Crystal	System	Functional	Remark	Energy change on moving the solute from a substitutional site in bulk Al to the most stable segregation site [eV]
Bi impurity at the Σ5 (210)[001] symmetric tilt grain boundary in face-centered cubic Al	A = 0.89 nm² per solute	RPBE	the same calculation in r2SCAN missed its lab check	-1.12